| Compound | Case | Functional | Remark | Result |
|---|---|---|---|---|
| amorphous HfO2 with 1.7 Cl per nm² put in place of OH, relative to a starting surface with 6.7 OH per nm² | reaction OH(surface) + 1/2 Cl2(g) → Cl(surface) + 1/2 O2(g) + 1/2 H2(g), in-plane supercell area: 1.20 nm2 | HSE06//r²SCAN+rVV10 | not checked against measurements; a rebuilt layer, which a real surface needn't reach; one patch of a glass that a learned potential made | average ΔE of reaction over the coverage range from zero to the present coverage 1.13 eV |
| InGaZnO4 (R3m) with W on 11.1% of the Ga sites (1.4×10²¹ cm⁻³) | crystal with Ga and Zn in separate layers, periodic array of neutral dopants, at the undoped r2SCAN lattice, site symmetry m, no spin-orbit coupling | LAK on r²SCAN geometries | not checked against measurements; another form is close in energy, and other methods may prefer it | v_doped/v_undoped (band velocity at the Fermi surface, supercell folding corrected) 0.96; retained spectral weight (unfolded band, Fermi surface) 93 %; W character of the band at the Fermi surface 3.9 %; projection of the pristine host band onto the atom the dopant replaces, at the Fermi surface 1.9 % |
| C on Sb's site in free-standing monolayer antimonene (buckled honeycomb) | - | r²SCAN+rVV10+SOC | such values missed their lab check | donor level (0/+1) above E_v -0.57 eV; donor ionization energy (0/+1) 1.80 eV; position of the +1/0 defect transition level relative to E_vac -5.37 eV; acceptor ionization energy (-1/0) 1.05 eV; acceptor level (-1/0) below E_c 0.19 eV; position of the 0/-1 defect transition level relative to E_vac -3.76 eV |
| In-Ga-Zn oxide (amorphous, 1:3:6 metal atomic ratio) | Ga atom (neighbours O at 1.85, 1.85 and 1.88 Å; nearest metal Zn at 2.79 Å; 1.74 Å from the defect) with the most spin in its sphere at an O vacancy (charge +1; the missing O was bonded to 1 Ga and 2 Zn; nearest metals Zn at 1.7 Å, Ga at 1.7 Å, Zn at 2.3 Å, Zn at 2.6 Å and Ga at 3.3 Å) | r2SCAN meta-GGA | a learned potential made the glass; this form is never the stable one in HSE06 | s-projected atomic spin population (PAW sphere) 0.077 electrons; atomic p spin population (PAW sphere) 0.101 electrons; spin-up minus spin-down d occupation in the atom's PAW sphere 0.007 electrons |
| gallium nitride (GaN) | (N(i)–N(i)) defect complex, charge +2, Cs symmetry, local vibrational mode: the highest of 8 found about its light atoms, shared by the defect's N and N | PBEsol at r²SCAN's lattice | the defect has a further local mode, which wasn't calculated | vibrational frequency in the harmonic approximation 1387 cm-1 |
| neutral K atom interacting with a neutral Fe atom in vacuum | state: lowest found, energy reference: free atoms | scalar-relativistic r²SCAN | not checked against measurements | interatomic potential at 1.8 Å 2.181 eV; interatomic potential at 2 Å 0.807 eV; interatomic potential at 2.2 Å 0.042 eV; interatomic potential at 2.4 Å -0.413 eV |
| an O vacancy with added N near the interface of amorphous HfO2 on amorphous In2O3 | 6.5 Å into the amorphous In2O3 from interface 1 | HSE06 hybrid DFT | one site in one model; a lower structure may be missing; includes a wider rearrangement of the stack; not checked against measurements | detachment energy of nitrogen as a free atom when the Fermi level lies at the valence band edge of amorphous In2O3 8.73 eV; binding energy E_b referenced to an isolated N atom, positive for a bound state, for the Fermi level at the middle of the amorphous In2O3 band gap 6.69 eV; E_b(N) at E_F = E_C of a-In2O3 (vs. free N atom, E_b > 0 means bound) 4.65 eV |
| amorphous InGaZnO4 | Zn atom (bonded to 5 O at 2.05 to 2.22 Å), defect-free, quenched sample 6 | HSE06 on r²SCAN geometries | such values missed their lab check; a learned potential made the glass | ⁶⁷Zn quadrupole coupling constant (C_Q) 15.7 MHz |
| shorted metal-ferroelectric-metal structure of Pca2_1 Hf0.5Zr0.5O2(001) with Mo(110) as top and bottom electrodes | 8 cation planes thick, ordered alloy, bcc Mo strained to fit the film, abrupt single-domain model, polarization counted from cubic fluorite, with 1/2 O removed and 1/2 N added for each outermost cation at its top interface, polarized away from the top interface, at the interface that the polarization points toward | r²SCAN+rVV10 | not checked against measurements; the film reconstructed here | film–electrode spacing, measured from the outermost cations to the first electrode plane 2.57 Å; Δz_buckling (first electrode layer) 0.32 Å; areal Bader charge density of the nearer half of the electrode 0.37 e/nm²; mean Bader charge on the outermost oxygen atoms of the film -1.26 e; largest outward offset of the film's O from its terminal cation layer 1.09 Å |
| the (31-42) twin boundary in hcp Hf | - | DFT (PBEsol) | the same calculation in r2SCAN missed its lab check; may depend on the cell's size; the boundary is a wide layer | excess energy of the grain boundary per unit area 0.861 J/m² |
| HfF4(100) surface with one added formula unit of HfF4 | reaction Hf* + 4 F* + 4 CH4(g) → Hf(CH3)4(g) + 4 HF(g) at the added Hf atom (originally bonded to 6 F), in-plane supercell area: 1.52 nm2 | ωB97M-V//r²SCAN+rVV10 | r2SCAN+rVV10 missed its lab check on which materials etch | overall reaction energy per atom removed 11.74 eV |
| gaseous Sn(iPr)(NMe2)2⁺ | cation of: bis(dimethylamido)(isopropyl)tin | ωB97M-V//ωB97X-D3(BJ) | - | ground state multiplicity M 1 |